| crystal | symmetry | functional | calculated band gap [eV] |
|---|---|---|---|
| trigonal TlCaCeBr$_{6}$ | P$\bar{3}$1c, #163 | DFT-HSE06 | 4.52 |
| Fe3PdSb8 | P2/m | DFT-HSE06 | 0.00 |
| tetragonal Fr$_{2}$KMnF$_{6}$ | I4/mmm, #139 | r2SCAN+U | 1.76 |
| monoclinic Fe(NH$_{3}$)$_{2}$PO$_{4}$ | P2$_{1}$/c, #14 | DFT-HSE06 | 3.96 |
| cubic KEuMnH$_{6}$ | F$\bar{4}$3m, #216 | DFT-HSE06 | 1.90 |
| monoclinic Ag$_{3}$PuCl$_{8}$ | C2/m, #12 | DFT-HSE06 | 0.00 |
| Pt5Ag6 | C2/m | DFT-r2SCAN | 0.00 |
| rhombohedral SrNiTi(PO$_{4}$)$_{3}$ | R3, #146 | DFT-HSE06 | 1.10 |